Simulation summary

At the r2SCAN+rVV10 shifted to the HSE06 gap level, C12H20S6 (I4_1/a) shows a lowest photon energy with direct absorption coefficient α_dir ≥ 1 μm⁻¹ of 4.76 eV, a computed absorption edge offset above Eg of 0.11 eV, a lowest photon energy with direct absorption coefficient α_dir ≥ 10 μm⁻¹ of 5.11 eV, a direct-transition absorption coefficient α(589 nm) of 0.00 per μm and a limiting efficiency of a 0.5-micrometre-thick solar cell based on the direct absorption spectrum of 0.0 %.
At the r2SCAN+U shifted to the HSE06 gap level, RbFeP2O7 (rubidium iron diphosphate) (P2_1/c) shows a lowest photon energy with direct absorption coefficient α_dir ≥ 1 μm⁻¹ of 4.08 eV, a computed absorption edge offset above Eg of 0.06 eV, a lowest photon energy with direct absorption coefficient α_dir ≥ 10 μm⁻¹ of 4.25 eV, a direct-transition absorption coefficient α(589 nm) of 0.00 per μm and a limiting efficiency of a 0.5-micrometre-thick solar cell based on the direct absorption spectrum of 0.0 %.
According to r2SCAN+rVV10 shifted to the HSE06 gap, CsYGeS4 (P21/m) has a lowest photon energy with direct absorption coefficient α_dir ≥ 1 μm⁻¹ of 3.70 eV, a computed absorption edge offset above Eg of 0.52 eV, a lowest photon energy with direct absorption coefficient α_dir ≥ 10 μm⁻¹ of 4.24 eV, a direct-transition absorption coefficient α(589 nm) of 0.00 per μm and a limiting efficiency of a 0.5-micrometre-thick solar cell based on the direct absorption spectrum of 0.7 %.
According to r2SCAN shifted to the HSE06 gap, RbGdP4O12 (P2_1/c) has a lowest photon energy with direct absorption coefficient α_dir ≥ 1 μm⁻¹ of 7.51 eV, a computed absorption edge offset above Eg of 0.01 eV, a lowest photon energy with direct absorption coefficient α_dir ≥ 10 μm⁻¹ of 9.26 eV, a direct-transition absorption coefficient α(589 nm) of 0.00 per μm and a limiting efficiency of a 0.5-micrometre-thick solar cell based on the direct absorption spectrum of 0.0 %.
At the r2SCAN+U shifted to the HSE06 gap level, CdNiRhF6 (P-31c) shows a lowest photon energy with direct absorption coefficient α_dir ≥ 1 μm⁻¹ of 2.92 eV, a computed absorption edge offset above Eg of 0.19 eV, a lowest photon energy with direct absorption coefficient α_dir ≥ 10 μm⁻¹ of 4.64 eV, a direct-transition absorption coefficient α(589 nm) of 0.00 per μm and a limiting efficiency of a 0.5-micrometre-thick solar cell based on the direct absorption spectrum of 3.5 %.
According to r2SCAN shifted to the HSE06 gap, RbCuPdF5 (Pnma) has a lowest photon energy with direct absorption coefficient α_dir ≥ 1 μm⁻¹ of 3.10 eV, a computed absorption edge offset above Eg of 0.05 eV, a lowest photon energy with direct absorption coefficient α_dir ≥ 10 μm⁻¹ of 3.96 eV, a direct-transition absorption coefficient α(589 nm) of 0.00 per μm and a limiting efficiency of a 0.5-micrometre-thick solar cell based on the direct absorption spectrum of 3.1 %.
At the r2SCAN+U shifted to the HSE06 gap level, K3ZnMn2F9 (P-3m1) shows a lowest photon energy with direct absorption coefficient α_dir ≥ 1 μm⁻¹ of 5.66 eV, a computed absorption edge offset above Eg of 0.73 eV, a lowest photon energy with direct absorption coefficient α_dir ≥ 10 μm⁻¹ of 7.88 eV, a direct-transition absorption coefficient α(589 nm) of 0.00 per μm and a limiting efficiency of a 0.5-micrometre-thick solar cell based on the direct absorption spectrum of 0.0 %.
According to r2SCAN shifted to the HSE06 gap with spin–orbit coupling, Fr2ScF5 (P4/mmm) has a lowest photon energy with direct absorption coefficient α_dir ≥ 1 μm⁻¹ of 7.75 eV, a computed absorption edge offset above Eg of 0.07 eV, a lowest photon energy with direct absorption coefficient α_dir ≥ 10 μm⁻¹ of 8.60 eV, a direct-transition absorption coefficient α(589 nm) of 0.00 per μm and a limiting efficiency of a 0.5-micrometre-thick solar cell based on the direct absorption spectrum of 0.0 %.
According to r2SCAN+rVV10 shifted to the HSE06 gap, Ca(NH2SO3)2·4H2O (C2/c) has a lowest photon energy with direct absorption coefficient α_dir ≥ 1 μm⁻¹ of 8.01 eV, a computed absorption edge offset above Eg of 1.23 eV, a lowest photon energy with direct absorption coefficient α_dir ≥ 10 μm⁻¹ of 9.00 eV, a direct-transition absorption coefficient α(589 nm) of 0.00 per μm and a limiting efficiency of a 0.5-micrometre-thick solar cell based on the direct absorption spectrum of 0.0 %.
At the r2SCAN shifted to the HSE06 gap with spin–orbit coupling level, Rb2CaPbCl6 (P2_1/c) shows a lowest photon energy with direct absorption coefficient α_dir ≥ 1 μm⁻¹ of 4.57 eV, a computed absorption edge offset above Eg of 0.06 eV, a lowest photon energy with direct absorption coefficient α_dir ≥ 10 μm⁻¹ of 4.61 eV, a direct-transition absorption coefficient α(589 nm) of 0.00 per μm and a limiting efficiency of a 0.5-micrometre-thick solar cell based on the direct absorption spectrum of 0.0 %.
According to r2SCAN+rVV10 shifted to the HSE06 gap, C2H12O4S (P2_1/c) has a lowest photon energy with direct absorption coefficient α_dir ≥ 1 μm⁻¹ of 6.45 eV, a computed absorption edge offset above Eg of 0.07 eV, a lowest photon energy with direct absorption coefficient α_dir ≥ 10 μm⁻¹ of 6.50 eV, a direct-transition absorption coefficient α(589 nm) of 0.00 per μm and a limiting efficiency of a 0.5-micrometre-thick solar cell based on the direct absorption spectrum of 0.0 %.
According to r2SCAN+rVV10 shifted to the HSE06 gap, Cs2BaCl4 (Pbam) has a lowest photon energy with direct absorption coefficient α_dir ≥ 1 μm⁻¹ of 6.31 eV, a computed absorption edge offset above Eg of 0.05 eV, a lowest photon energy with direct absorption coefficient α_dir ≥ 10 μm⁻¹ of 7.09 eV, a direct-transition absorption coefficient α(589 nm) of 0.00 per μm and a limiting efficiency of a 0.5-micrometre-thick solar cell based on the direct absorption spectrum of 0.0 %.
According to r2SCAN+U+rVV10 shifted to the HSE06 gap, MnF4 (manganese(IV) fluoride) (P4_2/mnm) has a lowest photon energy with direct absorption coefficient α_dir ≥ 1 μm⁻¹ of 3.88 eV, a computed absorption edge offset above Eg of 0.07 eV, a lowest photon energy with direct absorption coefficient α_dir ≥ 10 μm⁻¹ of 5.30 eV, a direct-transition absorption coefficient α(589 nm) of 0.00 per μm and a limiting efficiency of a 0.5-micrometre-thick solar cell based on the direct absorption spectrum of 0.1 %.
At the r2SCAN shifted to the HSE06 gap level, Bi2O3 (Pm) shows a lowest photon energy with direct absorption coefficient α_dir ≥ 1 μm⁻¹ of 3.27 eV, a computed absorption edge offset above Eg of 0.49 eV, a lowest photon energy with direct absorption coefficient α_dir ≥ 10 μm⁻¹ of 3.62 eV, a direct-transition absorption coefficient α(589 nm) of 0.00 per μm and a limiting efficiency of a 0.5-micrometre-thick solar cell based on the direct absorption spectrum of 2.0 %.
According to r2SCAN+U shifted to the HSE06 gap, SrUCl6 (R-3) has a lowest photon energy with direct absorption coefficient α_dir ≥ 1 μm⁻¹ of 4.70 eV, a computed absorption edge offset above Eg of 1.40 eV, a lowest photon energy with direct absorption coefficient α_dir ≥ 10 μm⁻¹ of 4.80 eV, a direct-transition absorption coefficient α(589 nm) of 0.00 per μm and a limiting efficiency of a 0.5-micrometre-thick solar cell based on the direct absorption spectrum of 0.2 %.
According to r2SCAN shifted to the HSE06 gap, SmVO4 (samarium orthovanadate) (I4_1/a) (remark: 4f levels left out) has a lowest photon energy with direct absorption coefficient α_dir ≥ 1 μm⁻¹ of 4.64 eV, a computed absorption edge offset above Eg of 0.14 eV, a lowest photon energy with direct absorption coefficient α_dir ≥ 10 μm⁻¹ of 4.86 eV, a direct-transition absorption coefficient α(589 nm) of 0.00 per μm and a limiting efficiency of a 0.5-micrometre-thick solar cell based on the direct absorption spectrum of 0.0 %.